Compound  Symmetry  Case  Functional  Remark  Result
monoclinic RbBS3  P2_1/c  S-site Cl (Cl_S), site 4e at 0.06 0.7 0.87, in the growth that favours it most  r2SCAN with HSE06 band edges  further charges may be stable  defect formation energy E^f for a mid-gap Fermi level 1.62 eV
orthorhombic MoMg3N4  Pmn2_1  vacant Mg site (Va_Mg), site 2a at 0 0.16 0  r2SCAN with HSE06 band edges  further charges may be stable  no. of unpaired e⁻ (charge -1) 1; no. of unpaired e⁻ (charge -2) 0.00
tetragonal Mg4CuO5  I4/mmm  (101) face, top layer half a layer of Cu, then O  r2SCAN  -  γ_surf 2.33 J/m^2
AgZn2GaS4  I-42m  (110) surface, ending in S over 2 Zn, from the bulk band edges  HSE06  -  VBM depth below vacuum 6.78 eV